Calculated properties

According to TASK, GaScN2 (space group #156) (5 GPa) has an average electron effective mass of 0.25 m_e. According to HSE06@PBE, an isolated sheet of Na2H6SnSe6 has an E_vac − E_CBM of 3.19 eV.